Computed values

Task: estimate the BEEF-vdW result for the Ag-Al compound AgAl6 (C2/m, no. 12) (in the CuAl6 lattice).
Answer: electronic DOS in a window of about ±0.2 eV centered on the Fermi energy 0.395 states/eV per atom

Q: What does HSE06 give for Mg2AgZn2Hg (C2/m) (+2.25% biaxial strain in the (001) plane, other dimensions held)?
A: The electronic DOS in a window of about ±0.2 eV centered on the Fermi energy is 0.244 states/eV per atom and the average in-plane normal stress (+ tensile, − compressive) is 3.303 GPa.

Q: What does r2SCAN+SOC give for HfGaSi (Imma)?
A: The electronic DOS in a window of about ±0.2 eV centered on the Fermi energy is 0.576 states/eV per atom.

Task: estimate the HSE06 result for Sc3Se2S (Immm) (+2% uniaxial strain along [001], other dimensions held).
Answer: electronic DOS in a window of about ±0.2 eV centered on the Fermi energy 0.405 states/eV per atom, E(ε) − E(0) 3.241 meV/atom and tension-positive uniaxial stress 2.583 GPa

Q: What does optB88-vdW give for V3Mo3Ni2 (R32)?
A: The electronic DOS in a window of about ±0.2 eV centered on the Fermi energy is 1.489 states/eV per atom, the spin polarization ratio near the Fermi energy is 3.46 % and the maximum spin magnetic moment on a single atom is 0.181 μ_B.

Task: estimate the HSE06 result for barium copper germanide (BaCuGe) (P63/mmc, no. 194).
Answer: electronic DOS in a window of about ±0.2 eV centered on the Fermi energy 0.563 states/eV per atom

Task: estimate the MS-B86bl result for the Pd-In-Sn compound PdInSn (F-43m, no. 216).
Answer: electronic DOS in a window of about ±0.2 eV centered on the Fermi energy 0.335 states/eV per atom and mean Fermi velocity ⟨v_F⟩ 10.62 10⁵ m/s

Q: What does r2SCAN+D3(BJ) give for Hf3S3Se2Te (P3m1, no. 156) (+1.5% equibiaxial strain in (0001))?
A: The electronic DOS in a window of about ±0.2 eV centered on the Fermi energy is 0.122 states/eV per atom, the E(ε) − E(0) is 4.987 meV/atom and the average in-plane normal stress (+ tensile, − compressive) is 2.087 GPa.

Q: What does PBEsol+SOC give for the Sc-Rh-Ag compound ScRh2Ag (P4/mmm, no. 123)?
A: The electronic DOS in a window of about ±0.2 eV centered on the Fermi energy is 1.251 states/eV per atom.

Task: estimate the HSE03 result for hafnium silicide (Hf3Si2) (P4/mbm, no. 127) (-2% equibiaxial strain in (110)).
Answer: electronic DOS in a window of about ±0.2 eV centered on the Fermi energy 0.568 states/eV per atom, E(ε) − E(0) 13.70 meV/atom and average in-plane normal stress (+ tensile, − compressive) -6.127 GPa

Task: estimate the rVV10 result for lanthanum rhodium arsenide (LaRhAs) (I41md, no. 109) (-2.25% equibiaxial strain in (001)).
Answer: electronic DOS in a window of about ±0.2 eV centered on the Fermi energy 0.521 states/eV per atom

Task: estimate the v2-sregTM result for the Zn-In-Sn compound Zn6InSn (P-6m2, no. 187) (remark: doubtful).
Answer: electronic DOS in a window of about ±0.2 eV centered on the Fermi energy 0.346 states/eV per atom

Task: estimate the r2SCAN result for niobium(IV) carbide (Pm-3m, no. 221).
Answer: electronic DOS in a window of about ±0.2 eV centered on the Fermi energy 1.011 states/eV per atom

Q: What does optB86b-vdW give for the Cd-V-Pd compound CdVPd2 (P4/mmm, no. 123)?
A: The electronic DOS in a window of about ±0.2 eV centered on the Fermi energy is 0.754 states/eV per atom and the mean Fermi velocity ⟨v_F⟩ is 3.897 10⁵ m/s.

Q: What does LAK give for calcium lanthanum aluminum oxide (CaLa2AlO) (P4/mmm, no. 123)?
A: The electronic DOS in a window of about ±0.2 eV centered on the Fermi energy is 0.502 states/eV per atom.

Task: estimate the r2SCAN result for the Ag-Au-Sn compound Ag3AuSn2 (P-3m1, no. 164).
Answer: electronic DOS in a window of about ±0.2 eV centered on the Fermi energy 0.319 states/eV per atom, direction-averaged Drude plasma frequency 7.044 eV, in-plane Drude plasma frequency 6.856 eV, free-carrier plasma energy in the c direction 7.406 eV, ρ_0λ averaged over transport directions 11.06 10⁻¹⁶ Ω m² and bulk resistivity × MFP, basal plane 11.44 10⁻¹⁶ Ω m²

Task: estimate the r2SCAN result for Ti2PdAg (Fm-3m) (on the lattice of Sc2PdAg).
Answer: electronic DOS in a window of about ±0.2 eV centered on the Fermi energy 0.942 states/eV per atom, mean Fermi velocity ⟨v_F⟩ 3.331 10⁵ m/s, spin polarization ratio near the Fermi energy 24.65 % and maximum spin magnetic moment on a single atom 0.980 μ_B

Task: estimate the LDA result for the Cu-Ni-Sn compound CuNiSn4 (R-3m, no. 166).
Answer: electronic DOS in a window of about ±0.2 eV centered on the Fermi energy 0.375 states/eV per atom

Q: What does HSEsol give for SrZn2Ag3 (P6/mmm) (on the lattice of SrMg2Ag3)?
A: The electronic DOS in a window of about ±0.2 eV centered on the Fermi energy is 0.285 states/eV per atom.

Task: estimate the HSE06 result for the Rh-Pt-Cu compound Rh2PtCu3 (Amm2, no. 38) (strained +6.75% in shear between [100] and [010]).
Answer: electronic DOS in a window of about ±0.2 eV centered on the Fermi energy 0.691 states/eV per atom, E(ε) − E(0) 17.39 meV/atom and shear stress τ 6.298 GPa

Task: estimate the r2SCAN result for the Ti-Rh compound TiRh3 (Pm-3m, no. 221).
Answer: electronic DOS in a window of about ±0.2 eV centered on the Fermi energy 0.867 states/eV per atom and mean Fermi velocity ⟨v_F⟩ 4.248 10⁵ m/s

Task: estimate the mBEEF result for tungsten ruthenium germanide (WRu3Ge4) (R3, no. 146).
Answer: electronic DOS in a window of about ±0.2 eV centered on the Fermi energy 0.646 states/eV per atom

Q: What does r2SCAN give for molybdenum selenide (Mo4Se3) (R-3m, no. 166)?
A: The electronic DOS in a window of about ±0.2 eV centered on the Fermi energy is 0.505 states/eV per atom.

Q: What does OFR2 give for ZrTi3C4 (Pmmm)?
A: The electronic DOS in a window of about ±0.2 eV centered on the Fermi energy is 0.145 states/eV per atom.

Task: estimate the PBEsol result for the Cd-Cu compound Cd2Cu (I4/mmm, no. 139).
Answer: electronic DOS in a window of about ±0.2 eV centered on the Fermi energy 0.229 states/eV per atom, mean Fermi velocity ⟨v_F⟩ 13.98 10⁵ m/s, direction-averaged Drude plasma frequency 8.763 eV, in-plane Drude plasma frequency 8.662 eV, free-carrier plasma energy in the c direction 8.960 eV and ρ_0λ averaged over transport directions 9.683 10⁻¹⁶ Ω m²

Task: estimate the vdW-DF3-opt1 result for L12 TaCo3 (+1.5% equibiaxial strain in (001)).
Answer: electronic DOS in a window of about ±0.2 eV centered on the Fermi energy 0.946 states/eV per atom, mean Fermi velocity ⟨v_F⟩ 2.592 10⁵ m/s, E(ε) − E(0) 5.886 meV/atom and average in-plane normal stress (+ tensile, − compressive) 5.914 GPa

Task: estimate the LDA result for the Sc-Pd-Cu-Sn compound ScPdCuSn (F-43m, no. 216).
Answer: electronic DOS in a window of about ±0.2 eV centered on the Fermi energy 0.366 states/eV per atom and mean Fermi velocity ⟨v_F⟩ 5.453 10⁵ m/s

Task: estimate the PBEsol result for the Sc-V compound ScV5 (Cmmm, no. 65).
Answer: electronic DOS in a window of about ±0.2 eV centered on the Fermi energy 1.548 states/eV per atom, arithmetic mean of the Voigt and Reuss shear moduli 22.57 GPa, VRH Young's modulus 64.32 GPa, ν_H 0.425, longitudinal sound speed in the polycrystalline material 5.456 km/s and transverse elastic wave velocity in the polycrystal 1.973 km/s

Q: What does LDA give for the Cu-Y-In compound CuYIn (P63/mmc, no. 194)?
A: The electronic DOS in a window of about ±0.2 eV centered on the Fermi energy is 0.646 states/eV per atom.

Task: estimate the optB88-vdW result for the Ir-Ru-Cu-Al compound IrRuCu2Al4 (P3m1, no. 156).
Answer: electronic DOS in a window of about ±0.2 eV centered on the Fermi energy 0.446 states/eV per atom

Task: estimate the LDA result for lutetium zinc antimonide (Lu2ZnSb) (Amm2, no. 38).
Answer: electronic DOS in a window of about ±0.2 eV centered on the Fermi energy 0.619 states/eV per atom and mean Fermi velocity ⟨v_F⟩ 3.758 10⁵ m/s

Q: What does MS1 give for the Sc-Ru-Ga compound ScRuGa5 (P4/mmm, no. 123)?
A: The electronic DOS in a window of about ±0.2 eV centered on the Fermi energy is 0.342 states/eV per atom.